We ran r²SCAN+rVV10 on antipolar Pbca Hf0.5Zr0.5O2 co-doped with 6.25% Al and 6.25% Y on the cation sublattice and charge-compensated by 3.12% vacancies on the O sublattice (fully relaxed, single Hf14Zr14Al2Y2O62 SQS) and found that its effective coordination number of Al is 5.4, its mean bond length of Al is 1.931 Å, its effective coordination number of Hf is 6.7, its mean bond length of Hf is 2.125 Å, its effective coordination number of Zr is 6.5 and its mean bond length of Zr is 2.135 Å.
When rock-salt Al0.75Sc0.25N with 18.8% of the cations replaced by Zn and 6.25% of the N atoms removed for charge neutrality (fully relaxed, single Al27Sc12Zn9N45 SQS) is calculated with r²SCAN+rVV10, the effective coordination number of Al is 5.4, the mean bond length of Al is 2.034 Å, the effective coordination number of Sc is 5.6, the mean bond length of Sc is 2.167 Å, the effective coordination number of Zn is 4.9 and the mean bond length of Zn is 2.129 Å.
We ran r²SCAN+rVV10 on magnesium- and titanium-codoped wurtzite AlN, with 16.7% and 16.7% of cation sites occupied, respectively ((0001) film, equibiaxial strain +3%, one SQS realization, cell contents Al32Mg8Ti8N48) and found that its effective coordination number of Al is 3.9, its mean bond length of Al is 1.915 Å, its effective coordination number of Mg is 4.0, its mean bond length of Mg is 2.081 Å, its effective coordination number of Ti is 3.9 and its mean bond length of Ti is 1.940 Å.
When zinc blende AlN with Si on 6.25% of the cation sites and compensating vacancies on 2.08% of the cation sites (stress-free, one quasi-random Al44Si3N48 cell) is calculated with r²SCAN+rVV10, the effective coordination number of Al is 4.0, the mean bond length of Al is 1.886 Å, the effective coordination number of Si is 3.9, the mean bond length of Si is 1.765 Å, the effective coordination number of N is 3.9 and the mean bond length of N is 1.876 Å.
When beryllium- and tin-codoped wurtzite AlN, with 8.33% and 8.33% of cation sites occupied, respectively (fully relaxed, single Al40Be4Sn4N48 SQS) is calculated with r²SCAN+rVV10, the effective coordination number of Al is 4.0, the mean bond length of Al is 1.890 Å, the effective coordination number of Be is 4.0, the mean bond length of Be is 1.836 Å, the effective coordination number of Sn is 4.0 and the mean bond length of Sn is 2.032 Å.
We ran r²SCAN+rVV10 on cubic zinc-blende AlN with 41.7% of the cations substituted by Gd (fully relaxed, single Al28Gd20N48 SQS) and found that its effective coordination number of Al is 3.9, its mean bond length of Al is 1.926 Å, its effective coordination number of Gd is 4.0, its mean bond length of Gd is 2.272 Å, its effective coordination number of N is 3.2 and its mean bond length of N is 1.987 Å.
When cubic zinc-blende AlN with 8.33% of the cations substituted by B (fully relaxed, single Al44B4N48 SQS) is calculated with r²SCAN+rVV10, the effective coordination number of Al is 4.0, the mean bond length of Al is 1.884 Å, the effective coordination number of B is 3.9, the mean bond length of B is 1.662 Å, the effective coordination number of N is 3.8 and the mean bond length of N is 1.853 Å.
We ran r²SCAN+rVV10 on wurtzite AlN with Zn on 8.33% of the cation sites and Si on 8.33% of the cation sites ((0001) film at +3% biaxial strain, one quasi-random Al40Zn4Si4N48 cell) and found that its effective coordination number of Al is 3.9, its mean bond length of Al is 1.911 Å, its effective coordination number of Zn is 4.0, its mean bond length of Zn is 2.046 Å, its effective coordination number of Si is 3.9 and its mean bond length of Si is 1.799 Å.